Simulation summary

formula & space group & system & method & result \\
\hline
LiCdInSe3 & Cm, no. 8 & +1.2% biaxial strain in the (001) plane & r2SCAN & energy relative to the unstrained cell 1.298 meV/atom; mean in-plane stress, positive in tension 0.633 GPa \\
CsRb2BiF6 & R3, no. 146 & +1% biaxial strain in the (0001) plane & PBEsol & energy relative to the unstrained cell 0.644 meV/atom; mean in-plane stress, positive in tension 0.446 GPa \\
fergusonite LaNbO4 & C2/c & -2% biaxial strain in the (010) plane & PBEsol & energy relative to the unstrained cell 9.426 meV/atom; mean in-plane stress, positive in tension -5.660 GPa \\
Cu2GeSTe2 & Imm2, no. 44 & +3% uniaxial strain along [001], other dimensions held & PET-OMat-S (machine-learned potential) & energy relative to the unstrained cell 4.438 meV/atom; uniaxial stress, positive in tension 1.914 GPa \\